Simulation summary

Crystal & Case & Method & Remark & Transition-state energy (relative to the free gas and the empty glass) [eV] & Activation barrier (from the molecule's lowest state beside the bond) [eV] \\
\hline
porous organosilicate glass (SiCOH) with two methyl groups to three Si (modelled as Si27C18O45H54) & reaction Si-CH3 + NH3 → Si-NH2 + CH4 of one molecule with one Si-CH3 bond, at one 1.84 Å bond picked for a low transition state, with the attacked Si bonded to 3 O and 1 C, and the leaving C to 3 H and 1 Si at angles of 109°, 112° and 112° to the bond & PBE0-D3(BJ) on r²SCAN+rVV10 geometries & barely checked against measurements; the glass is a bond-switching model; probably about 0.2 eV too low, to judge by coupled cluster on molecules & 2.02 & 2.32 \\
B/P co-doped amorphous silica (3 B and 2 P per 14 Si, Si₂₈B₆P₄O₇₅ supercell) & reaction B-O + H2O → B-OH + H-O of one molecule with one B-O bond, for cleavage of one typical 1.38 Å bond between the B under attack (bound to 3 O) and the departing O (bound to 1 B and 1 P, bond angle 142°) & r²SCAN+rVV10 & barely checked against measurements; the glass is a bond-switching model; probably about 0.2 eV too low, to judge by coupled cluster on molecules & 0.83 & 1.36 \\